Within r2SCAN + T-matrix and Boltzmann transport, an interstitial Al atom in 4H-SiC (4H phase, defects with charge +1, ignoring phonon scattering by free carriers, mean over crystal directions) (remark: this method missed its lab check on dopants that give free carriers; the defect's scattering is probably a little low) is found to have a lattice thermal conductivity at room temperature for a defect concentration of 1 × 10¹⁷ cm⁻³ of 428 W m⁻¹ K⁻¹, a phonon heat conductivity for 1 × 10¹⁸ defects per cubic centimetre at room temperature of 419 W m⁻¹ K⁻¹, a κ_ph (T = 300 K, n_def = 1 × 10¹⁹ cm⁻³) of 357 W m⁻¹ K⁻¹ and a κ_L at room temperature with 1 × 10²⁰ defects/cm³ of 206 W m⁻¹ K⁻¹.